First-principles data

crystal, system, theory, remark, C_Q(¹⁷O) [MHz]
InGaZnO4 quenched into the amorphous state at 3 K ps⁻¹, "O atom (bonded to 1 In and 3 Zn at 1.96 to 2.20 Å), defect-free, quenched sample 7", LAK on r2SCAN geometries, such values missed their lab check; a learned potential made the glass, -1.84